Simulation summary

monoclinic Pt2NiCu3 (No. 12); DFT (PBEsol); lowest ω_opt(Γ) (< 0 if imaginary) 90.81 cm^-1
Pt2Si3 (P63/mmc), Bi substituting for Si (6-fold site), 2.38% Bi; r2SCAN meta-GGA; length of lattice vector a 3.928 Å; length of lattice vector c 12.05 Å; ⟨d⟩ from the doped site to its 6 NNs 2.799 Å; relative change in volume per atom 1.285 %
tetragonal La2YRh4Sb3 (No. 115), neutral antisite Rh on the Sb sublattice (5-fold site), vs. pure elements, 30 atoms/cell; SevenNet-l3i5 (machine-learned potential); formation energy 2.17 eV
monoclinic ordered Y2Hf0.5Zr0.5As2.5P0.5 (No. 8); DFT-LDA; near-Fermi-level density of states (DOS, window half-width ≈ 0.4 eV) 0.303 states/eV per atom